At the HSE06 on r²SCAN geometries level, a Zn atom (bonded to 4 O; 2.44 Å from the defect) at interstitial H (charge +1; as a hydroxyl; nearest metals Zn at 2.4 Å, Zn at 2.4 Å, Zn at 2.6 Å, In at 2.6 Å and In at 2.9 Å) in amorphous In-Zn oxide (In:Zn = 1:3) (remark: such values missed their lab check; a learned potential made the glass) shows a nuclear quadrupole coupling constant C_Q of ⁶⁷Zn of 20.0 MHz.